First-principles data

## MoS2, two-dimensional structure, ε_xx = +1%, other strain components zero, x ∥ shortest lattice vector
non-SCC DFTB+LJ (tight binding) results
CBM effective mass: 0.58 m₀

## SnGeSeS3 in P1, -1.5% uniaxial strain along [001], other dimensions held
PBEsol results
CBM effective mass: 0.28 m₀

## YLaAl2O6 in P-3m1, in the YLuAl2O6 lattice
r2SCAN results
remark: doubtful
CBM effective mass: 3.74 m₀

## ZrSi7C8 in P3m1
GLLB-SC results
CBM effective mass: 0.47 m₀

## Li4ScNbN4 in P2/m, in the Li4YNbN4 lattice
r2SCAN results
remark: doubtful
CBM effective mass: 0.66 m₀

## Pb4Sn2S4TeSe in Amm2, ε_biax = +0.5% in the (001) plane
PBE results
CBM effective mass: 0.45 m₀

## rock-salt PbSe in Fm-3m
LDA (VWN) results
remark: doubtful: the gap is so narrow that the bands may be inverted
CBM effective mass: 0.11 m₀
measured: electron mass = 0.3 m_e (average weighted mass)

## B4N3P in P-6m2
PBE+D3(BJ) results
CBM effective mass: 0.07 m₀

## GeSiO4 in F-43m
r2SCAN results
CBM effective mass: 0.50 m₀

## Al6PAs3Sb2 in Cm, 8 GPa
PBE results
CBM effective mass: 0.33 m₀

## Ta3VS10 in Amm2
PBEsol results
remark: doubtful
CBM effective mass: 2.11 m₀

## GaAl4As5 in Cm, on the lattice of GaAl4P5
PBEsol results
remark: doubtful
CBM effective mass: 0.29 m₀